{"formula": "TiSnO3", "sg": "P2_1/m, No. 11", "case": "(0 1 0) surface, t_film = 3.7 Å", "xc": "DFT (r2SCAN)", "specific surface energy [J/m²]": 0.41}
{"formula": "ZnCs2SbH", "sg": "P2_1/m, No. 11", "xc": "DFT (PBEsol)", "enthalpy of formation [eV/atom]": -0.34}
{"formula": "AlCu2Pt", "sg": "I-4m2, No. 119", "xc": "DFT (r2SCAN)", "unit-cell parameter a [Å]": 3.763, "lattice parameter c [Å]": 7.340, "density [g/cm3]": 11.16, "average nearest-neighbor distance [Å]": 2.628, "smallest interatomic separation [Å]": 2.628}
{"formula": "Al6Ag", "sg": "R-3m, No. 166", "xc": "DFT (PBEsol)", "computed bandgap [eV]": 0.00}
{"formula": "Sc2PtPd", "case": "(110) film, about 9 Å thick, with Li for the outermost Pd", "xc": "DFT (PBEsol)", "average nearest-neighbor distance [Å]": 2.720, "vertical distance between the top and bottom atoms [Å]": 7.193, "nearest-neighbor distance between a substituted site and the rest of the film [Å]": 2.900}
{"formula": "Al5Ni2CoRu2", "sg": "P4/mmm, No. 123", "case": "neutral Ni monovacancy (V_Ni), 40-site supercell, all Δμ = 0 relative to the elemental phases", "xc": "DFT (PBEsol)", "ΔEf [eV]": 1.56}
{"formula": "MgHg2SeTe2", "sg": "Cm", "case": "(010) surface, 6.8 Å film", "xc": "MS0", "remark": "doubtful: it includes the strain energy of another functional's geometry", "specific surface energy [J/m²]": 0.23}
{"formula": "ZrCu2Na2S4", "sg": "C2/m, No. 12", "case": "(0 0 1) surface, t_film = 19.5 Å", "xc": "mBEEF", "electron affinity (EA) [eV]": 2.59}
{"formula": "CaPbTe2", "sg": "P4/mmm, No. 123", "xc": "B3PW91", "computed bandgap [eV]": 1.83}
{"formula": "Sc2Ge2Se5", "sg": "Cm, No. 8", "case": "(0 1 0) surface, t_film = 8.2 Å", "xc": "HISS", "remark": "doubtful: it includes the strain energy of another functional's geometry", "specific surface energy [J/m²]": 0.27}
{"formula": "CuCo4Sc5", "sg": "P4/mmm, No. 123", "xc": "DFT (PBEsol)", "K0 [GPa]": 122}
{"formula": "RuMg2H4", "sg": "Cmcm, No. 63", "case": "substitutional Sr on the Mg site (Sr_Mg), substitution level 1/16", "xc": "r²SCAN0", "computed largest energy gap near the Fermi level [eV]": 2.443, "computed E_gap (HOMO-LUMO) [eV]": 2.443}
{"formula": "PtSi4P4", "sg": "P1, No. 1", "xc": "r²SCAN-L", "computed E_gap (HOMO-LUMO) [eV]": 0.092}
{"formula": "Cs2Cd2AsBi", "sg": "P4mm, No. 99", "case": "substitutional Ga on the Cd site (Ga_Cd), substitution level 1/8", "xc": "vdW-DF-cx", "average DOS within approximately ±0.4 eV of the Fermi level [states/eV per atom]": 0.125}
{"formula": "In2Ni2Sr", "case": "(001)-oriented film, ~10 Å thick, indexed on the ordered crystal's axes, outermost In replaced by Sn", "xc": "mBEEF", "WF [eV]": 4.63}
{"formula": "Rb2TeBr4I2", "sg": "I4/m, No. 87", "xc": "PET-MAD-S 1.6+D3(BJ) (machine-learned potential)", "V/N [A^3/atom]": 37.1}